Calculated properties

Ni1 Pd4, (001)-oriented film, ~9 Å thick ({100} of the parent cubic lattice), outermost Pd replaced by Au by GGA-PBEsol => N(E) within ~0.2 eV of E_F 0.914 states/eV per atom, spin polarization near the Fermi level -58.52 %, highest spin magnetic moment among all atomic sites 0.876 μ_B
Ni1 Sb1 Sn1 in R-3m, (0001) surface plane, film thickness 21.1 Å by LDA => work function φ 4.74 eV
Ag1 In2 Sc3 in P-3m1, (10-10) surface plane, film thickness 4.3 Å by GGA-PBEsol => N(E) within ~0.2 eV of E_F 1.224 states/eV per atom
α-quartz silicon dioxide, Nb_{Si} defect, 1 of 9 replaced by HSE => calculated max. energy gap near E_F 3.797 eV, calculated gap between the highest occupied and lowest unoccupied levels 2.812 eV, cell spin magnetic moment 1 μ_B; vs experiment: undoped SiO2 (α-quartz, P3121): band gap = 8.9 eV
Mn3Ga in P63/mmc, (10-10) surface, 8.8 Å film by GGA-PBEsol (remark: not the ground state; doubtful) => average nearest-neighbor distance 2.463 Å, film thickness (nucleus to nucleus) 7.527 Å, minimum nearest-neighbour distance 2.406 Å
ThCr2Si2-type SrCo2Si2 in I4/mmm, (100) surface plane, film thickness 7.8 Å by BLYP => calculated E_g 0.00 eV
Ba5 O14 V5 in P-3m1, Mo_{V} defect (site 2 of 3), 1 of 5 replaced by r²SCAN => lattice parameter a 5.816 Å, c 11.97 Å, ⟨d_NN⟩ (dopant site, 6-fold coordination) 2.076 Å, change in average atomic volume 1.022 %
tellurium trioxide (TeO3), two-dimensional (2D) nanosheet by HSE => VBM depth below vacuum 10.55 eV
Bi5SbS3Te6, sheet by GGA-PBEsol => lattice parameter a 4.204 Å, lattice parameter b 11.15 Å, thickness excluding van der Waals radii 7.613 Å
InAlGaNAs2 in P1 by HSE => calculated E_g 0.00 eV
Ag1 La1 Mg1 in P-62m, Pd_{Ag} defect (6-fold site), 1 of 9 replaced by r²SCAN => lattice parameter a 7.902 Å, c 4.332 Å, ⟨d_NN⟩ (dopant site, 6-fold coordination) 2.801 Å, change in average atomic volume -0.838 %
Ba1 Cl2 O6 in Fdd2, (010) surface plane, film thickness 13.3 Å by HSE => VBM depth below vacuum 8.19 eV
Sr2FePbO6 in P21/c, neutral H interstitial, 40-atom cell by r²SCAN (remark: not the ground state) => maximum displacement of a host atom from its unrelaxed position 0.245 Å
Ba1 Ge1 O6 Os1 in P312, (11-20) surface plane, film thickness 5.2 Å by GGA-PBEsol => surface energy σ 0.36 J m⁻²
In5 La9 Ru4 in I4/mmm, Mg_{In} defect (8-fold site), 1 of 10 replaced by r2SCAN+SOC (remark: doubtful: it includes the strain energy of another functional's geometry) => substitution energy 1.35 eV
C1 Ge5 Si2 in Cmm2, N_{C} defect, 1 of 4 replaced by PET-OMAD-S (machine-learned potential) => substitution energy -0.53 eV
AgCu2O4 in C2/c, Zn substituting for Cu, 1 in 8 by r²SCAN => N(E) within ~0.4 eV of E_F 0.351 states/eV per atom
Ac2 Br2 Si1 in P-3m1, two-dimensional (2D) nanosheet, 3-layer-thick film by N12 => VBM depth below vacuum 4.51 eV
Pt1 Si1 Zr1 in P-62m, (10-10) surface plane, film thickness 15.1 Å by HSE => calculated E_g 0.00 eV
N3 W1 Y1 in Pmc2_1, (010) surface plane, film thickness 5.9 Å by HSE => CBM depth below vacuum 3.49 eV
Ge1 Si5 in P6_3mc by HSE => calculated max. energy gap near E_F 0.966 eV, calculated gap between the highest occupied and lowest unoccupied levels 0.966 eV
trigonal silver fulminate (AgNCO) in R-3, As substituting for C, 1 in 6 by GGA-PBEsol => cell spin magnetic moment 1 μ_B, highest spin magnetic moment among all atomic sites 0.215 μ_B
ordered Ta0.75Nb0.25Ru3 in Im-3m by WC => calculated E_g 0.00 eV
MgLa2O4 in Cmce by PET-OMat-S (machine-learned potential) => atomic volume 14.1 Å³ per atom